First-principles data

- h-BN, C$_\text{B}$-C$_\text{B}$ pair, at the measured lattice, charge +1, C2v symmetry, atom: one of the defect's two C, with 3 N as neighbours: r2SCAN meta-GGA on-site force constant (stiffest axis, with all other atoms held) 60.5 eV/Å², on-site force constant (middle axis, with all other atoms held) 59.1 eV/Å², on-site force constant (softest axis, with all other atoms held) 8.34 eV/Å²
- 4H-SiC, O$_\text{i}$-Ga$_\text{Si}$ pair, 4H polytype, charge 0, spin 1/2, on the quasi-cubic site of Si, about Cs symmetry, nucleus: Si with 4 C at 1.81 to 1.88 Å, 1.81 Å from the atom with the most spin, mean of 2 alike: HSE06 hybrid DFT net spin on the atom (in its Voronoi cell) 0.008 electrons, net s spin on the atom (in its PAW sphere) -0.004 electrons, net p spin on the atom (in its PAW sphere) -0.011 electrons, net d spin on the atom (in its PAW sphere) 0.012 electrons
- gas-phase dissociative electron attachment e⁻ + MgCl(NEt2) → Mg(NEt2) + Cl⁻: CCSD(T)//ωB97X-D3(BJ) (remark: not checked against measurements) thermochemical threshold energy at 0 K 1.41 eV
- wurtzite GaN in P6$_{3}$mc, No. 186, Sn$_\text{Ga}$-Mn$_\text{Ga}$ pair, charge +1, spin 2, about C1 symmetry, nucleus: N with 2 Ga at 1.94 to 1.95 Å, 1 Sn at 2.02 Å and 1 Mn at 2.06 Å, 2.06 Å from the atom with the most spin: r2SCAN on HSE06 geometries quadrupole coupling eQVzz/h of ¹⁴N -1.52 MHz, net spin on the atom (in its Voronoi cell) 0.092 electrons
- gaseous CH3OO, name: methylperoxyl radical: binary-encounter-Bethe (BEB) theory on G0W0 levels//ωB97X-D3(BJ) (remark: not checked against measurements) electron energy at the peak of the ionization cross section 92 eV
- N_O near the SiO$_{2}$/Al$_{0.25}$Ga$_{0.75}$N polar-face interfaces, depth 5.5 Å in a-SiO$_{2}$ from interface 2 with the N face (000$\bar{1}$) of Al$_{0.25}$Ga$_{0.75}$N, site with 2 Si neighbours: HSE06 hybrid DFT (remark: one site in one model) net spin moment (charge state +2) 1 μB, length of the N atom's shortest bond, to O (charge state +2) 1.303 Å, intrinsic atomic orbital (IAO) charge of the N atom (charge state +2) -0.34 e, largest Hirshfeld spin of one atom, on N (charge state +2) 0.52 μB
- zinc-blende GaP in F-43m, Te on P's site next to a vacancy of Ga, charge -1, spin 1/2, about Cs symmetry, nucleus: Te with 3 Ga at 2.60 to 2.63 Å, part of the defect, 3.59 Å from the atom with the most spin: DD-PBE0 on HSE06 geometries (remark: rough, as it's sensitive to the k-mesh; the isotropic part lacks core polarization) isotropic ¹²⁵Te hyperfine coupling a -37.3 MHz, axial ¹²⁵Te hyperfine coupling b (A∥ = a + 2b) -14.8 MHz
- NbN in Fm$\bar{3}$m, No. 225, (001)[100] shear loading, all other σ$_{ij}$ = 0: r2SCAN meta-GGA (remark: in r2SCAN the structure is unstable, or nearly so, even before it's strained) distance between the Nb-N neighbours that the load stretches most (at 0% shear strain) 2.206 Å, distance between the Nb-N neighbours that the load stretches most (at 1.4% shear strain) 2.206 Å, distance between the Nb-N neighbours that the load stretches most (at 3.5% shear strain) 2.207 Å, distance between the Nb-N neighbours that the load stretches most (at 7% shear strain) 2.212 Å, distance between the Nb-N neighbours that the load stretches most (at 8.8% shear strain) 2.216 Å, distance between the Nb-N neighbours that the load stretches most (at 10.5% shear strain) 2.220 Å
- Pca2₁ HfO$_{2}$ with Y on 6.25% and W on 3.12% of the cation sites, 0 GPa, one Hf$_{29}$Y$_{2}$WO$_{64}$ quasirandom supercell, spatially uniform +P to −P switching, cross-plane oxygen motion through Pbcm: r2SCAN+rVV10 mean travel of the anions relative to the cations 0.695 Å, effective charge of an anion over its travel -2.04 e
- a-Zn$_{2}$SiO$_{4}$, reaction Si-O + HCl → Si-Cl + H-O of one molecule with one Si-O bond, lowest value found among bonds of this type: r2SCAN on r2SCAN+rVV10 geometries (remark: the same calculation in r2SCAN+rVV10 missed its lab check on reaction energies; a learned potential made the glass; the search is unsure in glasses with a metal) reaction energy (from the free gas and the empty glass, negative if favourable) -0.09 eV
- bare amorphous HfO2, C atom (in C2H3O2; bonded to 2 O and C) of reacted acetic acid (split into C2H3O2 (on Hf) and H (on O)), coverage 0.84 per nm²: r2SCAN+rVV10 (remark: one small patch, and a learned potential made the glass; other products may be lower) shortest bond length C-O 1.22 Å, longest bond length C-O 1.31 Å, bond length C-C 1.50 Å, height above the adsorbate-free surface's top heavy atom 1.3 Å
- clean Al(100) surface after addition of 6.3 O/nm², recoil ejection of O from the surface, primary knock-on atom O in the topmost position, 3 O–Al bonds to the slab, directed along the normal toward vacuum, 1.27 nm² cell, 0 K: RPBE on r2SCAN geometries (remark: the same calculation in r2SCAN missed its lab check on differences between elements' cohesive energies) frozen-atom removal energy (to take neutral O far away with every atom frozen) 8.06 eV
- polar orthorhombic (Pca21) HfO2 with N on 3.12% of the anion sites and H on 3.12% of the anion sites, stress-free, Hf32O60N2H2 cell: DFT-LDA mean static permittivity (at fixed strain) 20.9, static permittivity along the long axis a (at fixed strain) 19.0, static permittivity along b (at fixed strain) 22.3, static permittivity along the polar axis c (at fixed strain) 21.4
- gaseous Ru(CO)(tBu-dad)⁺, rearranged, cation of: carbonyl(1,4-di-tert-butyl-1,4-diazabutadiene)ruthenium: ωB97M-V//ωB97X-D3(BJ) ground-state spin multiplicity 2
- the reaction Mo(N(CH3)2)4* → Mo(N(CH3)2)3* + N(CH3)2* on Mo(321) precovered with 5.4 Al per nm², 1.67 nm² cell: RPBE//rev-vdW-DF2 (remark: the top lies below the separated reactants or products) energy of the transition state relative to the gas-phase reactant 0.31 eV
- gas-phase proton-transfer reaction SiBr$_{3}$I + HI → SiBr$_{2}$I$_{2}$ + HBr: ωB97X-D3(BJ) reaction entropy at 298 K and 1 bar 2.1 J/(mol K), zero-point contribution to the reaction enthalpy 1.2 kJ/mol